Simulation summary

Q: What does BLYP give for Ru2Co(11-20) surface in P-6m2 (t_film = 5.3 Å)?
A: The mean density of states in a window of roughly ±0.2 eV centred on EF is 1.589 states/eV per atom, the spin polarization near the Fermi level is -9.69 % and the maximum local spin moment is 1.671 μB.

Task: estimate the PET-MAD-S 1.6 (machine-learned potential) result for the neutral Te(i) defect in Th7Te12 in P-6 (38-atom supercell, Te-rich conditions).
Answer: E_form 2.35 eV